Computed values

compound; symmetry; system; theory; remark; result
CdI2-type Se₂Sn; -; free-standing 2D crystal, 1 layer; PBE+D3(BJ); -; ionization energy 5.96 eV
rutile O₂V (100); P4₂/mnm; 9.1 Å film; LDA; -; "mean nearest-neighbour distance 1.810 Å; geometric slab thickness excluding atomic radii 8.693 Å"
ordered InP₀.₈As₀.₂; Cm; substitutional sulfur on the phosphorus site (site 3 of 4), 1 in 12; PBEsol; doubtful; energy of substitution -0.09 eV
MoRu; P-6m2; (11-20) surface, 9.6 Å film; PBE; -; electron work function 4.33 eV
ordered InSe₀.₅S₀.₅; P3m1; free-standing 2D crystal, 3 layers; PBE+D3(BJ); -; "mean nearest-neighbour distance 2.598 Å; distance between the outermost atomic planes 21.61 Å; mean interlayer spacing ⟨d⟩ 8.166 Å"
Ni-Fe compound NiFe; -; (110)-oriented film, about 10 Å thick, with Ru for the outermost Fe; PBEsol; -; "electronic DOS in a window of about ±0.2 eV centered on the Fermi energy 1.190 states/eV per atom; spin polarization near EF 5.75 %; maximum local spin moment 2.532 μ_B"
GeO₄Ti (010); Cmmm; 12.9 Å film; PBEsol; -; "mean nearest-neighbour distance 1.865 Å; geometric slab thickness excluding atomic radii 12.36 Å; minimum atomic pair distance r_min 1.800 Å"
AsIn₃PSb (010); Imm2; 8.9 Å film; PBE; -; γ_surf 0.40 J m⁻²
yttrium nickel silicide YNi₂Si₂; I4/mmm; -; PBEsol; -; formation energy from the elements -0.93 eV per atom
ordered Hf₀.₂₅Zr₀.₇₅C; Pm-3m; substitutional titanium on the zirconium site, 1 in 12; r²SCAN; -; energy of substitution 0.52 eV
strontium hafnium tin oxide Sr₂HfSnO₆; C2/m; -; HSE06; -; "theoretical widest gap in the density of states around EF 5.888 eV; theoretical HOMO-LUMO gap 5.888 eV"
hcp Ru; P63/mmc; (10-10) surface, 4.7 Å film; PBEsol; -; electronic DOS in a window of about ±0.2 eV centered on the Fermi energy 1.349 states/eV per atom